{"formula": "InGaZnO₄", "sg": "P2/m, monoclinic", "case": "hydrogen–vacancy defect pair (Hᵢ–V_Ga), with its cations ordered, net spin 1 μB at charge +1 and 0 μB at charge 0", "xc": "DD-r2SCAN + one-dimensional multiphonon theory with HSE06 coupling", "remark": "one charge is never the lowest (negative U); the carrier changes its orbital on the way; other routes probably dominate; such values missed their lab check badly, and real capture can be far faster", "σ_n(T = 300 K) for direct multiphonon capture of an electron at a defect of charge +1 [cm²]": 1.9e-18}